Computed values

Mo(110) with 3.6 Br/nm² on the terrace, etch step *MoBr2 + *Br → MoBr3(g) (the Mo is an adatom, and takes Br from the terrace), surface unit cell of 1.12 nm²; r2SCAN+rVV10 (remark: other bonds change too); molybdenum-bromine distance in the transition-state geometry, for the bond that forms: 3.07 Å; Mo–Br distance at the saddle point, shorter of two bonds broken by the reaction: 2.81 Å; r‡(Mo-Br), longer of two cleaved bonds: 3.87 Å; lower bound on the imaginary frequency of the transition state: 53 cm⁻¹
bare Pt(111), reaction MoO2Br2 → MoO2Br* + Br*, 1.07 nm² cell; r2SCAN+rVV10 (remark: its electronic state is in doubt); dTS(Mo–Br) of the bond cleaved in the reaction: 2.49 Å; lower bound on the imaginary frequency of the transition state: 26 cm⁻¹